As measured, TiSi2 (Fddd) has a work function of 3.95 eV. GGA-PBE gives the (001) surface of C54 titanium disilicide (10.6 Å thick layer) a WF of 3.71 eV.
r²SCAN predicts that the (010) surface of orthorhombic CoNiGeSi (#26) (5.8 Å thick layer) has a WF of 4.33 eV.
LDA predicts that CdHgBeZnS4 (Cm) has a hole effective mass (harmonic mean over directions) of 0.311 m_e.
r²SCAN gives a Ga-for-Si substitution in hexagonal WTiSi2 (#187) (5.56% Ga doping) a DOS within ~0.4 eV of E_F of 0.468 states/eV per atom.